DFT-r2SCAN run on Cd2MgZn3Se6 (P1) finished: ρ_calc = 5.045 g/cm^3, average nearest-neighbor distance = 2.495 Å, a-axis length = 7.182 Å, b-axis lattice constant = 7.183 Å, lattice parameter c = 7.187 Å, ⟨dNN⟩ (Se site, 4-fold coordination) = 2.542 Å
MACE-MPA-0 (machine-learned potential) run on Na2RuO2Cl4 (I4/mmm) finished: heat of formation = -1.15 eV per atom
MACE-MPA-0 (machine-learned potential) run on monoclinic ZrTa2NbSi2 (Cm) finished: heat of formation = -0.62 eV per atom
PET-OMAD-S (machine-learned potential) run on tetragonal In2BP3 (I-4m2) (remark: without LO-TO splitting) finished: ω_max(Γ) = 597 cm^-1